Calculations on the reaction OH* + pyrrole → NC4H4* + H2O on amorphous SiO2 with 4.1 OH per nm² (1.45 nm² cell, gas at 10 Pa) with transition-state theory on optB88-vdW//r2SCAN+rVV10 (remark: r2SCAN+rVV10 missed its lab check on sticking probabilities; an approximate top, which may be no true saddle; one patch of a glass that a learned potential made; the slab has a lower form) yield a decadic logarithm of the reverse reaction rate constant, k in s⁻¹, at 250 °C of 10.0 and a log10 of the reactive sticking coefficient at 250 °C of -11.2. With transition-state theory on r2SCAN+rVV10, we obtain for the reaction O-H* + Hf(MeCp)2Me(OMe) → O-Hf(MeCp)2(OMe)* + CH4 (Hf(MeCp)2Me(OMe) = methoxo(methyl)bis(methylcyclopentadienyl)hafnium) at a full inhibitor layer of butylphosphonic acid (bound by BuPO3H2 + OH* → PC4H10O3* + H2O; 3.3 per nm²), less one molecule per cell, on amorphous HfO2 with 6.7 OH per nm² (1.19 nm² cell, gas at 10 Pa) (remark: not checked against measurements; a product has no bond to the surface, and might desorb; a surface atom is drawn up, over an unknown barrier; an unconfirmed saddle; one patch of a glass that a learned potential made; with estimated vibrations) a decadic logarithm of the reverse reaction rate constant, k in s⁻¹, at 250 °C of 1.3. Calculations on the reaction MoCl5 → MoCl4* + Cl* at a full inhibitor layer of pivalic acid (bound by tBuCOOH + OH* → C5H9O2* + H2O; 3.6 per nm²), less one molecule per cell, on a-Al2O3 slab with 7.2 surface OH per nm² (A = 1.11 nm², P = 10 Pa) with transition-state theory on HSE06-D3(BJ)//r2SCAN+rVV10 (remark: not checked against measurements; a surface atom is drawn up, over an unknown barrier; from a constrained structure, not a true saddle; in the adsorbed product the ligand only bridges to the surface; one patch of a glass that a learned potential made; other bonds change too; the constraint may raise the top; the slab has a lower form; with estimated vibrations) yield a decadic logarithm of the reverse reaction rate constant, k in s⁻¹, at 400 °C of -4.6. Calculations on the reaction C2H5O* + H2O → EtOH + OH* at a full inhibitor layer of ethanol (bound by EtOH → C2H5O* + ½ H2; 5.9 per nm²) on clean molybdenum (110) surface (A = 1.54 nm², P = 10 Pa) with transition-state theory on r2SCAN+rVV10 (remark: this method missed its lab check on layers' densities and losses; a barrierless path may exist; the reference surface relaxed to a lower form) yield a decadic logarithm of the reverse reaction rate constant, k in s⁻¹, at 250 °C of 12.7 and a log10 of the reactive sticking coefficient at 250 °C of -1.7. Calculations on the reaction Mo(C6H6)2 → C12H11Mo* + H* (by C-H scission, on the surface's metal atoms) on clean TiN(100) (A = 1.16 nm², P = 10 Pa) with transition-state theory on r2SCAN+rVV10 (remark: this method missed its lab check on sticking probabilities; a structure isn't fully relaxed) yield a decadic logarithm of the reverse reaction rate constant, k in s⁻¹, at 250 °C of -14.1 and a log10 of the reactive sticking coefficient at 250 °C of -6.5. With transition-state theory on optB88-vdW//r2SCAN+rVV10, we obtain for the reaction Si(nBu)(OH)3 → Si(nBu)(OH)2* + OH* (Si(nBu)(OH)3 = butyltrihydroxysilane) on clean tungsten (110) surface (A = 1.13 nm², P = 10 Pa) (remark: r2SCAN+rVV10 missed its lab check on sticking probabilities) a decadic logarithm of the reverse reaction rate constant, k in s⁻¹, at 250 °C of 6.2. Calculations on the reaction Hf(NMe2)4 → C8H23HfN4* + H* (by C-H scission; Hf(NMe2)4 = tetrakis(dimethylamido)hafnium) at a full inhibitor layer of acetic acid (bound by AcOH → C2H3O2* + ½ H2; 7.6 per nm²), less one molecule per cell, on clean ruthenium (0001) surface (A = 1.57 nm², P = 10 Pa) with transition-state theory on r2SCAN+rVV10 (remark: not checked against measurements; a product has no bond to the surface, and might desorb; an unconfirmed saddle; with estimated vibrations) yield a decadic logarithm of the reverse reaction rate constant, k in s⁻¹, at 250 °C of 11.5. Calculations on the reaction NMe3 → C3H9N* (in which the surface's N-Si bond parts; NMe3 = trimethylamine) on amorphous Si3N4 with 4.3 NH2 and 4.3 NH per nm² (1.16 nm² cell, gas at 10 Pa) with transition-state theory on optB88-vdW//r2SCAN+rVV10 (remark: r2SCAN+rVV10 missed its lab check on sticking probabilities; its edge-sharing tetrahedra may be unusually reactive; one patch of a glass that a learned potential made; other bonds change too; the slab has a lower form) yield a decadic logarithm of the reverse reaction rate constant, k in s⁻¹, at 250 °C of 2.2.